First-principles data

formula; space group; theory; theoretical EP at the smallest direct gap [eV]; theoretical optical absorption edge minus bandgap [eV]
Cd3Li2SiAs4; I-42m; DFT (r2SCAN); 8.17; 0.10